Simulation summary

Crystal	Space group	System	Method	Remark	Surface energy [J/m2]
HgZn<sub>2</sub>S<sub>3</sub>	Fdd2, #43	(132) facet	r²SCAN+rVV10	-	0.57
La2W3O12	C2/c	(023) surface	DFT (r2SCAN)	-	0.62
L12 Ni<sub>3</sub>Ga	-	(100) facet	DFT (r2SCAN)	-	2.21
Sr<sub>2</sub>FeIrO<sub>6</sub>	P-1, #2	(010) facet	DFT (r2SCAN)	-	1.32
PbHfO<sub>3</sub>	I4/m, #87	(100) facet	DFT (r2SCAN)	-	0.43
SrLaPt	Pnma, #62	(010) facet	r²SCAN+rVV10	-	0.74
Ta<sub>2</sub>NiP	P2<sub>1</sub>/m, #11	(11-2) facet, NSP calculation	DFT (r2SCAN)	-	2.22
ErCu2Ge2	I4/mmm	(112) surface	DFT (r2SCAN)	-	1.29
orthorhombic perovskite SrZrO<sub>3</sub>	Pnma, #62	(121) facet	DFT (PBEsol)	-	1.24
Nb<sub>11</sub>W<sub>5</sub>	Pm-3m, #221	(321) facet	DFT (r2SCAN)	-	2.85
Mn<sub>2</sub>CoAl<sub>2</sub>B<sub>2</sub>	Cmmm, #65	(170) facet	DFT (r2SCAN)	-	2.45
ScCuZn	Amm2, #38	(101) facet	DFT (r2SCAN)	-	1.56
ZnHfN<sub>2</sub>	Pna2<sub>1</sub>, #33	(210) facet	r²SCAN+rVV10	perhaps lowered by a distortion	1.98
TiZn2Ge	P4/mmm	(221) surface	DFT (r2SCAN)	-	1.23
SrLa2Se4	I-42d	(112) surface	r²SCAN+rVV10	-	0.80
NaCu<sub>3</sub>Ru<sub>4</sub>O<sub>12</sub>	Im-3, #204	(110) facet	DFT (r2SCAN)	-	1.44